First-principles data

InGaZnO4 with an amorphous structure, O atom (bonded to 1 In and 3 Zn; 3.43 Å from the defect) at an O vacancy (charge +2; the missing O was bonded to 3 In and 1 Zn; nearest metals In at 2.2 Å, Zn at 2.3 Å, In at 2.4 Å, In at 2.6 Å and Ga at 3.1 Å) | HSE06 on r²SCAN geometries (remark: such values missed their lab check; a learned potential made the glass) | quadrupole coupling C_Q of ¹⁷O -1.56 MHz
amorphous In-Ga-Zn-O (In:Ga:Zn = 1:1:2), O atom (bonded to 1 In, 1 Ga and 2 Zn; 3.93 Å from the defect) at an O vacancy holding one H (charge +1; as H on metal; the missing O was bonded to 1 In, 1 Ga and 2 Zn; nearest metals Zn at 1.6 Å, In at 2.0 Å, Ga at 2.5 Å, Zn at 3.1 Å and Zn at 3.3 Å) | r2SCAN (remark: such values missed their lab check; a learned potential made the glass; includes a lasting rearrangement of the glass) | quadrupole coupling C_Q of ¹⁷O 2.52 MHz | field-gradient asymmetry η 0.84
amorphous In-Ga-Zn oxide (In:Ga:Zn = 1:3:2), O atom (bonded to 1 In and 3 Zn; 3.98 Å from the defect) at an O vacancy holding one H (charge -1; as H on metal; the missing O was bonded to 1 In and 3 Ga; nearest metals Ga at 1.8 Å, Ga at 2.2 Å, In at 2.2 Å, Ga at 2.4 Å and Ga at 3.0 Å) | HSE06 on r²SCAN geometries (remark: such values missed their lab check; a learned potential made the glass; metals trap two of the electrons, and in HSE06 such forms are almost never as stable as charge +1; includes a lasting rearrangement of the glass) | quadrupole coupling C_Q of ¹⁷O 1.94 MHz
amorphous In-Ga-Zn oxide (In:Ga:Zn = 2:1:1), O atom (bonded to 2 In and 1 Ga; to 3 In and 1 Ga without the defect; 2.81 Å from the defect) at interstitial H (charge -1; as a hydroxyl; nearest metals In at 2.6 Å, In at 2.6 Å, Ga at 2.6 Å, In at 3.0 Å and In at 3.1 Å) | HSE06 on r²SCAN geometries (remark: such values missed their lab check; a learned potential made the glass; it may ionize in a larger cell; metals trap two of the electrons, and in HSE06 such forms are almost never as stable as charge +1; includes a lasting rearrangement of the glass) | quadrupole coupling C_Q of ¹⁷O -3.86 MHz
amorphous Ga-Zn oxide (Ga:Zn = 5:1), O atom (bonded to 3 Ga; 3.08 Å from the defect) at interstitial H (charge -1; as H on metal; nearest metals Ga at 1.6 Å, Ga at 2.4 Å, Ga at 2.9 Å, Ga at 3.0 Å and Zn at 3.1 Å) | r2SCAN (remark: such values missed their lab check; a learned potential made the glass; usually not the lowest form at this charge) | quadrupole coupling C_Q of ¹⁷O 3.50 MHz | field-gradient asymmetry η 0.29
amorphous In-Ga-Zn-O (In:Ga:Zn = 1:2:1), O atom (bonded to 1 In and 2 Ga; 4.00 Å from the defect) at an O vacancy holding one H (charge +1; as H on metal; the missing O was bonded to 2 In and 1 Ga; nearest metals In at 2.0 Å, In at 2.1 Å, Ga at 3.0 Å, In at 3.3 Å and Zn at 3.3 Å) | LAK on r²SCAN geometries (remark: such values missed their lab check; a learned potential made the glass) | quadrupole coupling C_Q of ¹⁷O 5.54 MHz
amorphous indium-zinc oxide (1:3 In:Zn), O atom (bonded to 2 In and 2 Zn; 3.99 Å from the defect) at interstitial H (charge +1; as a hydroxyl; nearest metals Zn at 2.3 Å, In at 2.5 Å, Zn at 2.7 Å, Zn at 2.7 Å and Zn at 2.8 Å) | HSE06 on r²SCAN geometries (remark: such values missed their lab check; a learned potential made the glass; includes a lasting rearrangement of the glass) | quadrupole coupling C_Q of ¹⁷O 3.53 MHz
In2O3 with an amorphous structure, O atom (bonded to 3 In at 2.03 to 2.10 Å), defect-free quenched configuration #2 | LAK on r²SCAN geometries (remark: such values missed their lab check; a learned potential made the glass) | quadrupole coupling C_Q of ¹⁷O 5.56 MHz
amorphous In-Ga-Zn-O (In:Ga:Zn = 4:2:3), O atom (bonded to 3 In and 1 Ga; to 2 In and 1 Ga without the defect; 2.85 Å from the defect) at an O vacancy (charge 0; the missing O was bonded to 1 In, 1 Ga and 1 Zn; nearest metals In at 1.4 Å, Zn at 1.9 Å, Zn at 2.7 Å, Ga at 3.1 Å and In at 3.4 Å) | HSE06 on r²SCAN geometries (remark: such values missed their lab check; a learned potential made the glass) | quadrupole coupling C_Q of ¹⁷O -3.04 MHz
amorphous indium-gallium oxide (3:1 In:Ga), O atom (bonded to 3 In at 2.04 to 2.25 Å), defect-free quenched configuration #4 | r²SCAN with semicore states (remark: such values missed their lab check; a learned potential made the glass) | quadrupole coupling C_Q of ¹⁷O 5.56 MHz
amorphous In-Ga-Zn-O (In:Ga:Zn = 2:2:1), O atom (bonded to 3 Ga and 1 Zn at 1.90 to 2.02 Å), defect-free quenched configuration #3 | HSE06 on r²SCAN geometries (remark: such values missed their lab check; a learned potential made the glass) | quadrupole coupling C_Q of ¹⁷O 2.25 MHz